Calculations on chalcopyrite zinc germanium nitride with HSE06 yield a theoretical smallest valence-to-conduction band gap at the same k-point of 3.017 eV. As measured, ZnGeN2 (orthorhombic, Pna21) has a band gap of 3.3 eV (direct).

With PBEsol+DMFT, we obtain for orthorhombic TiW₂C₂ [Immm, no. 71] a theoretical energy gap of 0.0 eV.

Calculations on tetragonal Ti₄IrZn₃ [P4/mmm, no. 123] with r2SCAN yield a formation energy from the elements of -0.4 eV per atom.

With PBEsol, we obtain for tetragonal Ta₃In [P4/mmm, no. 123] (+2.4% biaxial strain in the (100) plane, other dimensions held) a density of electronic states g(E) within roughly 0.2 eV on either side of the Fermi level of 0.570 states/eV per atom, a mean Fermi velocity ⟨v_F⟩ of 3.572 10⁵ m/s, a total energy per atom referenced to zero strain of 22.53 meV atom⁻¹ and a half-trace of the in-plane stress tensor (compression negative) of 7.732 GPa.

Calculations on tetragonal barium peroxide (-3% uniaxial strain along [100]) with PET-MAD-S 1.6 (machine-learned potential) yield a total energy per atom referenced to zero strain of 4.831 meV atom⁻¹ and a σ (uniaxial, tension positive) of -3.103 GPa.

Calculations on rhombohedral CaSn₂Br₆ [R-3m, no. 166] (on the lattice of CaPb2Br6) with r2SCAN yield a theoretical smallest valence-to-conduction band gap at the same k-point of 2.532 eV.

With r2SCAN, we obtain for rhombohedral YScIn₂N₄ [R3m, no. 160] (-3% uniaxial strain along [0001]) a cell volume per atom of 13 Å^3/atom.

Calculations on trigonal SrNiSeO₆ [P312, no. 149] (at 4 GPa) with LDA (remark: doubtful) yield an average ε_∞ of 5.786 and a n_avg (long-wavelength limit, mean over directions) of 2.405.

Calculations on hexagonal TaAuAl [P-62m, no. 189] with HSE06 (remark: doubtful: it includes the strain energy of another functional's geometry) yield a formation energy from the elements of -0.1 eV per atom.

With PET-MAD-S 1.6 (machine-learned potential), we obtain for trigonal Ge₃C [P3m1, no. 156] (remark: without LO-TO splitting) a top zone-centre optical mode of 619 cm-1.

Calculations on SrPdH6 [R-3m] with r2SCAN yield a theoretical smallest valence-to-conduction band gap at the same k-point of 2.938 eV.

Calculations on CaMo2O4 [I41/amd] with PBEsol yield a Voigt–Reuss–Hill shear modulus of 43.24 GPa, a polycrystalline Young's modulus (Hill) of 118.8 GPa, a highest spin moment of any atom of 1.113 Bohr magnetons, an isotropic Poisson ratio (VRH) of 0.374, a polycrystalline longitudinal sound velocity of 5.885 km s⁻¹ and a transverse sound velocity v_t of the polycrystalline aggregate of 2.644 km s⁻¹.

With r2SCAN+SOC, we obtain for hexagonal Ca₃ZnAl₃Ge₂ [P-62m, no. 189] a cell volume per atom of 21 Å^3/atom.

Calculations on RbK4CuO2Te [P4/mmm] with r2SCAN+D4 yield a cell volume per atom of 29 Å^3/atom.

Calculations on B2 CoHf [Pm-3m] (on the lattice of CoIn) with PBEsol yield a theoretical energy gap of 0.0 eV.

With HISS, we obtain for NaLiCl2 [Amm2] (remark: doubtful: the cell and its end members may not have kept one structure) an enthalpy of mixing ΔH_mix from the P63/mmc end members LiCl and NaCl of 46.55 meV atom⁻¹.